First-principles data

Q: What does hybrid DFT (HSE06) give for the vacancy–oxygen complex (V_C–O_C) in 4H-SiC (P63mc) (4H polytype, charge +1, spin 1/2, on the hexagonal site of C and the quasi-cubic site of C, about Cs symmetry, nucleus: Si with 4 C at 1.88 to 1.93 Å, 3.12 Å from the atom with the most spin, mean of 2 alike)?
A: The net spin on the atom (in its Voronoi cell) is 0.006 electrons, the net p spin on the atom (in its PAW sphere) is 0.002 electrons and the net d spin on the atom (in its PAW sphere) is 0.001 electrons.